Calculated properties

sigma-5 (210)[001] symmetric tilt grain boundary in fcc Cu with F impurity, one solute atom per 0.86 nm² by DFT-PBEsol (remark: only its sign in r2SCAN was checked against measurements) → Rice-Wang change in work of separation per solute atom, solute at its most stable site on either fracture surface (negative if embrittling) -1.72 eV
Ru at a Σ3(110) twist GB in bcc Mo, one solute atom per 0.84 nm² by RPBE (remark: only its sign in r2SCAN was checked against measurements) → Rice-Wang change in work of separation per solute atom, solute at its most stable site on either fracture surface (negative if embrittling) -0.21 eV
B-doped (11-24)[1-100] symmetric tilt GB in hcp Ru, one solute atom per 0.65 nm² by DFT (r2SCAN) (remark: only its sign was checked against measurements; the host has moments that may be an artifact) → change in ideal work of separation per segregant atom, Rice-Wang thermodynamic model, segregant remaining at its as-fractured site (negative if embrittling) 0.36 eV, ΔW_sep per unit area, no solute redistribution after cleavage 0.09 J/m2